r2SCAN+D3(BJ)-ATM run on (100) InGaAl2N4 surface (space group I-4), slab thickness = 4.6 Å finished: surface energy = 2.65 J m⁻²
PET-OMAD-S (machine-learned potential) run on (110) CsTlClBr surface (space group P4mm), slab thickness = 3.4 Å finished: surface energy = 0.11 J m⁻²
SevenNet-0 (machine-learned potential) run on (110) tetragonal AgGaS2 surface, slab thickness = 10.0 Å finished: surface energy = 0.35 J m⁻²
SevenNet-0 (machine-learned potential) run on (110) SnO2 surface (space group I-42d), slab thickness = 8.3 Å finished: surface energy = 0.19 J m⁻²
PW91 run on (001) TiNiSi2 surface (space group Pmmn), slab thickness = 9.7 Å (remark: doubtful: it includes the strain energy of another functional's geometry) finished: surface energy = 1.12 J m⁻²
PBE run on (010) Ti3CoPd2Ge3 surface (space group Amm2), slab thickness = 5.7 Å finished: surface energy = 1.88 J m⁻²
PBEsol run on (110) ScNbSi4 surface (space group F222), slab thickness = 6.4 Å finished: surface energy = 2.22 J m⁻²
PBE run on Pb2SSe (space group R-3m), (11-20) surface, 6.5 Å film finished: surface energy = 0.52 J m⁻²
PBE run on (100) KLaTi2O6 surface (space group I-42m), slab thickness = 10.9 Å (remark: doubtful: it includes the strain energy of another functional's geometry) finished: surface energy = 0.79 J m⁻²
PBE run on ScTaB2 (space group Pmn21), (100) surface, 7.8 Å film (remark: doubtful: it includes the strain energy of another functional's geometry) finished: surface energy = 2.68 J m⁻²
EAM (force field) run on (100) Co3Pd4 surface (space group C2/m), slab thickness = 5.2 Å finished: surface energy = 1.83 J m⁻²
WC run on MoGeSi (space group I4mm), (110) surface, 6.8 Å film (remark: doubtful: it includes the strain energy of another functional's geometry) finished: surface energy = 2.11 J m⁻²
WC run on (11-20) CuPt-ordered In2SbAs surface, slab thickness = 8.9 Å finished: surface energy = 0.45 J m⁻²
WC run on (001) Nb5Se2S2 surface (space group C2/m), slab thickness = 13.8 Å (remark: doubtful: it includes the strain energy of another functional's geometry) finished: surface energy = 0.89 J m⁻²
WC run on (11-20) Ga2CO surface (space group P3m1), slab thickness = 5.0 Å (remark: doubtful: it includes the strain energy of another functional's geometry) finished: surface energy = 1.41 J m⁻²
PET-MAD-S 1.6 (machine-learned potential) run on (111) LuPd3 surface (space group Pm-3m), slab thickness = 6.9 Å finished: surface energy = 1.59 J m⁻²
SevenNet-l3i5 (machine-learned potential) run on (11-20) NiCuAl3 surface (space group P-3m1), slab thickness = 4.1 Å finished: surface energy = 1.34 J m⁻²
r2SCAN run on (11-20) CsCd4As3 surface (space group R-3m), slab thickness = 11.2 Å finished: surface energy = 0.39 J m⁻²
r2SCAN run on (111) fluorite CaF2 surface, slab thickness = 6.2 Å (remark: doubtful: it includes the strain energy of another functional's geometry) finished: surface energy = 0.48 J m⁻²; vs expt.: surface energy 0.45 J/m² (single crystal, (111) face, low temperature, cleavage)
r2SCAN run on (110) ZnSnSb2 surface (space group I-42d), slab thickness = 6.7 Å finished: surface energy = 0.56 J m⁻²
PET-OMAD-S+D3(BJ) (machine-learned potential) run on (11-20) Al2PAs surface (space group R3m), slab thickness = 7.9 Å finished: surface energy = 1.15 J m⁻²
MACE-MPA-0 (machine-learned potential) run on (010) La2YLuO6 surface (space group Cm), slab thickness = 3.8 Å finished: surface energy = 0.89 J m⁻²
r2SCAN+D3(BJ) run on Li3As (space group P6/mmm), (11-20) surface, 9.0 Å film (remark: doubtful: it includes the strain energy of another functional's geometry) finished: surface energy = 0.64 J m⁻²
PET-OMat-S (machine-learned potential) run on (100) NbNiAl2 surface (space group I-4m2), slab thickness = 5.7 Å finished: surface energy = 1.81 J m⁻²
PBE run on (001) MgO surface (space group Pm-3n), slab thickness = 3.8 Å finished: surface energy = 2.28 J m⁻²; vs expt.: MgO (Fm-3m): surface energy 1.15 J/m² (single crystal, (001) face, 298 K, in air, cleavage)
MEAM (force field) run on hcp Co (space group P63/mmc), (0001) surface, 17.8 Å film finished: surface energy = 2.10 J m⁻²; vs expt.: Co (β (HCP), P63/mmc): mean surface energy 2.1 J/m²
LDA run on (001) CuAuSn surface (space group I4/mmm), slab thickness = 19.4 Å (remark: doubtful: it includes the strain energy of another functional's geometry) finished: surface energy = 1.00 J m⁻²
revPBE run on (110) chalcopyrite CdGeP2 surface (space group I-42d), slab thickness = 10.1 Å (remark: doubtful: it includes the strain energy of another functional's geometry) finished: surface energy = 0.53 J m⁻²
r2SCAN run on (110) chalcopyrite CuGaTe2 surface (space group I-42d), slab thickness = 8.5 Å finished: surface energy = 0.37 J m⁻²
PBEsol run on (11-20) AgIn surface (space group P-6m2), slab thickness = 6.4 Å finished: surface energy = 0.61 J m⁻²
PBEsol run on (100) PtNiGeSi surface (space group Pmn2_1), slab thickness = 7.0 Å finished: surface energy = 1.66 J m⁻²
SevenNet-0 (machine-learned potential) run on (100) GaAlWO6 surface (space group P-42_1m), slab thickness = 9.2 Å finished: surface energy = 1.02 J m⁻²